With LDA, we obtain for SnHgSe2 in R3m a stiffness matrix element C13 of 9.19 GPa, a stiffness matrix element C33 of 52.19 GPa, a stiffness matrix element C44 of 11.33 GPa and a ν (Hill average) of 0.247.
With N12, we obtain for AuTaO3 in R-3c a stiffness matrix element C13 of 185.7 GPa, a stiffness matrix element C33 of 288.4 GPa, a stiffness matrix element C44 of 103.6 GPa, a ν (Hill average) of 0.345, a polycrystalline longitudinal sound velocity of 5.180 km/s and a transverse wave speed cT in a polycrystalline solid of 2.519 km/s.
Calculations on rhombohedral BeZn₄Se₅ in R3m, no. 160 with PBEsol yield a stiffness matrix element C13 of 39.65 GPa, a stiffness matrix element C33 of 129.3 GPa, a stiffness matrix element C44 of 27.65 GPa, a ν (Hill average) of 0.299, a polycrystalline longitudinal sound velocity of 4.581 km/s and a transverse wave speed cT in a polycrystalline solid of 2.453 km/s.
Calculations on AgCu2GaO4 in I-42m with PBEsol yield a stiffness matrix element C13 of 109.8 GPa, a stiffness matrix element C33 of 98.70 GPa, a stiffness matrix element C44 of 18.13 GPa, a largest single-site spin moment (m_max) of 0.579 μ_B, a ν (Hill average) of 0.399 and a polycrystalline longitudinal sound velocity of 4.865 km/s.
With PBEsol, we obtain for tetragonal Na₂LiInI₄ in I4/mmm, no. 139 a stiffness matrix element C13 of 7.94 GPa, a stiffness matrix element C33 of 42.90 GPa, a stiffness matrix element C44 of 5.89 GPa, a ν (Hill average) of 0.292, a polycrystalline longitudinal sound velocity of 2.649 km/s and a transverse wave speed cT in a polycrystalline solid of 1.435 km/s.
With PBEsol, we obtain for NaScS2 in R3m a stiffness matrix element C13 of 24.20 GPa, a stiffness matrix element C33 of 102.2 GPa, a stiffness matrix element C44 of 17.54 GPa, a ν (Hill average) of 0.275, a polycrystalline longitudinal sound velocity of 5.861 km/s and a transverse wave speed cT in a polycrystalline solid of 3.265 km/s.
Calculations on hexagonal CaGaAsO in P6₃mc, no. 186 with PBEsol yield a stiffness matrix element C13 of 35.09 GPa, a stiffness matrix element C33 of 95.52 GPa, a stiffness matrix element C44 of 30.73 GPa, a ν (Hill average) of 0.264, a polycrystalline longitudinal sound velocity of 5.128 km/s and a transverse wave speed cT in a polycrystalline solid of 2.904 km/s.
Calculations on trigonal KAsS₂ in P-3m1, no. 164 with HISS yield a stiffness matrix element C13 of 27.07 GPa, a stiffness matrix element C33 of 100.9 GPa, a stiffness matrix element C44 of 27.22 GPa, a ν (Hill average) of 0.247, a polycrystalline longitudinal sound velocity of 5.407 km/s and a transverse wave speed cT in a polycrystalline solid of 3.136 km/s.
Calculations on tetragonal TiCo₄Al₃ in I4/mmm, no. 139 with PBEsol yield a stiffness matrix element C13 of 170.1 GPa, a stiffness matrix element C33 of 242.1 GPa, a stiffness matrix element C44 of 135.2 GPa, a largest single-site spin moment (m_max) of 0.265 μ_B, a ν (Hill average) of 0.310 and a polycrystalline longitudinal sound velocity of 6.840 km/s.
With PBEsol, we obtain for tetragonal RhIn₂ in P4/mmm, no. 123 a stiffness matrix element C13 of 80.66 GPa, a stiffness matrix element C33 of 223.1 GPa, a stiffness matrix element C44 of 44.26 GPa, a directionally averaged bare plasma frequency of 6.104 eV, an ωp (basal plane) of 6.682 eV and a free-carrier plasma energy in the c direction of 4.740 eV.
Calculations on trigonal PbMn₂O₆ in P-31m, no. 162 with PBEsol (remark: not the ground state) yield a stiffness matrix element C13 of 65.02 GPa, a stiffness matrix element C33 of 103.5 GPa, a stiffness matrix element C44 of 69.45 GPa, a largest single-site spin moment (m_max) of 2.331 μ_B, a ν (Hill average) of 0.236 and a polycrystalline longitudinal sound velocity of 5.401 km/s.
Calculations on rhombohedral YInSe₃ in R3m, no. 160 with rev-vdW-DF2 yield a stiffness matrix element C13 of 17.47 GPa, a stiffness matrix element C33 of 48.55 GPa, a stiffness matrix element C44 of 12.89 GPa and a ν (Hill average) of 0.282.
Calculations on rhombohedral Zr₂InC in R-3m, no. 166 with PBEsol yield a stiffness matrix element C13 of 65.05 GPa, a stiffness matrix element C33 of 226.6 GPa, a stiffness matrix element C44 of 70.21 GPa, a directionally averaged bare plasma frequency of 3.863 eV, an ωp (basal plane) of 4.415 eV and a free-carrier plasma energy in the c direction of 2.405 eV.
With PBEsol, we obtain for tetragonal Sr₄BaTe₅ in I4/mmm, no. 139 a stiffness matrix element C13 of 10.09 GPa, a stiffness matrix element C33 of 84.45 GPa, a stiffness matrix element C44 of 13.74 GPa, a ν (Hill average) of 0.252, a polycrystalline longitudinal sound velocity of 3.530 km/s and a transverse wave speed cT in a polycrystalline solid of 2.033 km/s.
With rVV10, we obtain for hexagonal Na₃Sr₃AsSb₂ in P-62m, no. 189 a stiffness matrix element C13 of 17.70 GPa, a stiffness matrix element C33 of 66.54 GPa, a stiffness matrix element C44 of 25.36 GPa, a ν (Hill average) of 0.207, a polycrystalline longitudinal sound velocity of 3.989 km/s and a transverse wave speed cT in a polycrystalline solid of 2.424 km/s.
Calculations on tetragonal NiZn₂Si in I4/mmm, no. 139 with HSE06 yield a stiffness matrix element C13 of 80.87 GPa, a stiffness matrix element C33 of 217.1 GPa, a stiffness matrix element C44 of 33.80 GPa, a ν (Hill average) of 0.370, a polycrystalline longitudinal sound velocity of 4.976 km/s and a transverse wave speed cT in a polycrystalline solid of 2.262 km/s.
Calculations on Co2CrSe4 in P-42m with rVV10 yield a stiffness matrix element C13 of 20.37 GPa, a stiffness matrix element C33 of 32.30 GPa, a stiffness matrix element C44 of 5.39 GPa, a largest single-site spin moment (m_max) of 0.890 μ_B and a ν (Hill average) of 0.336.
Calculations on Sc2PbHfO6 in R3 with vdW-DF3-opt1 yield a stiffness matrix element C13 of 95.08 GPa, a stiffness matrix element C33 of 200.7 GPa, a stiffness matrix element C44 of 58.79 GPa, a ν (Hill average) of 0.318, a polycrystalline longitudinal sound velocity of 5.679 km/s and a transverse wave speed cT in a polycrystalline solid of 2.936 km/s.
With PBEsol, we obtain for WMo2Cr in P4/mmm a stiffness matrix element C13 of 184.0 GPa, a stiffness matrix element C33 of 502.3 GPa, a stiffness matrix element C44 of 99.92 GPa, a ν (Hill average) of 0.311, a polycrystalline longitudinal sound velocity of 6.069 km/s and a transverse wave speed cT in a polycrystalline solid of 3.176 km/s.
Calculations on rhombohedral MgHgO₂ in R-3m, no. 166 with PBEsol yield a stiffness matrix element C13 of 57.45 GPa, a stiffness matrix element C33 of 412.2 GPa, a stiffness matrix element C44 of 5.20 GPa and a ν (Hill average) of 0.370.
With PBEsol, we obtain for tetragonal ScZnAg₂ in P4mm, no. 99 a stiffness matrix element C13 of 88.89 GPa, a stiffness matrix element C33 of 123.7 GPa, a stiffness matrix element C44 of 54.78 GPa, a directionally averaged bare plasma frequency of 4.600 eV, an ωp (basal plane) of 4.614 eV and a free-carrier plasma energy in the c direction of 4.570 eV.
With rVV10, we obtain for trigonal InGeS₃ in P-31m, no. 162 a stiffness matrix element C13 of 11.32 GPa, a stiffness matrix element C33 of 36.47 GPa, a stiffness matrix element C44 of 6.44 GPa and a ν (Hill average) of 0.289.
With PBEsol, we obtain for tetragonal HfZrMoPt in P4mm, no. 99 a stiffness matrix element C13 of 123.2 GPa, a stiffness matrix element C33 of 291.9 GPa, a stiffness matrix element C44 of 56.26 GPa, a directionally averaged bare plasma frequency of 4.618 eV, an ωp (basal plane) of 4.816 eV and a free-carrier plasma energy in the c direction of 4.192 eV.
Calculations on tetragonal Na₂InGaS₄ in I-4, no. 82 with PBEsol yield a stiffness matrix element C13 of 30.19 GPa, a stiffness matrix element C33 of 26.84 GPa, a stiffness matrix element C44 of 18.53 GPa, a ν (Hill average) of 0.351, a polycrystalline longitudinal sound velocity of 3.873 km/s and a transverse wave speed cT in a polycrystalline solid of 1.854 km/s.
With LDA, we obtain for tetragonal Ti₂SiC in P4/mmm, no. 123 a stiffness matrix element C13 of 69.24 GPa, a stiffness matrix element C33 of 392.8 GPa, a stiffness matrix element C44 of 56.36 GPa, a ν (Hill average) of 0.281, a polycrystalline longitudinal sound velocity of 8.189 km/s and a transverse wave speed cT in a polycrystalline solid of 4.518 km/s.
Calculations on rhombohedral Na₂ScInI₆ in R3, no. 146 with PBEsol yield a stiffness matrix element C13 of 12.45 GPa, a stiffness matrix element C33 of 21.02 GPa, a stiffness matrix element C44 of 7.75 GPa, a ν (Hill average) of 0.346, a polycrystalline longitudinal sound velocity of 2.270 km/s and a transverse wave speed cT in a polycrystalline solid of 1.102 km/s.
Calculations on trigonal Al₆As₅Sb in P3m1, no. 156 with PBEsol yield a stiffness matrix element C13 of 36.10 GPa, a stiffness matrix element C33 of 134.2 GPa, a stiffness matrix element C44 of 32.38 GPa, a ν (Hill average) of 0.270, a Vickers hardness predicted by an empirical model of 5.592 GPa and a polycrystalline longitudinal sound velocity of 5.555 km/s.
With HISS, we obtain for trigonal Cs₂AgRhH₆ in P-3m1, no. 164 a stiffness matrix element C13 of 0.11 GPa, a stiffness matrix element C33 of 107.3 GPa, a stiffness matrix element C44 of 2.59 GPa and a ν (Hill average) of 0.300.
Calculations on tetragonal MgY₂Li in P4mm, no. 99 with PBEsol yield a stiffness matrix element C13 of 29.38 GPa, a stiffness matrix element C33 of 48.94 GPa, a stiffness matrix element C44 of 19.29 GPa, a directionally averaged bare plasma frequency of 3.142 eV, an ωp (basal plane) of 3.339 eV and a free-carrier plasma energy in the c direction of 2.705 eV.
Calculations on Sr3SeO6 in R-3 with PBEsol yield a stiffness matrix element C13 of 73.59 GPa, a stiffness matrix element C33 of 184.8 GPa, a stiffness matrix element C44 of 36.53 GPa, a ν (Hill average) of 0.358, a polycrystalline longitudinal sound velocity of 5.477 km/s and a transverse wave speed cT in a polycrystalline solid of 2.578 km/s.
Calculations on KHSe in R3m with HSE06 yield a stiffness matrix element C13 of 7.96 GPa, a stiffness matrix element C33 of 16.46 GPa, a stiffness matrix element C44 of 8.68 GPa, a ν (Hill average) of 0.328, a polycrystalline longitudinal sound velocity of 2.804 km/s and a transverse wave speed cT in a polycrystalline solid of 1.418 km/s.
With PBEsol, we obtain for Ag2NiCu in P4/mmm a stiffness matrix element C13 of 142.1 GPa, a stiffness matrix element C33 of 164.8 GPa, a stiffness matrix element C44 of 85.75 GPa, a directionally averaged bare plasma frequency of 6.138 eV, an ωp (basal plane) of 6.131 eV and a free-carrier plasma energy in the c direction of 6.150 eV.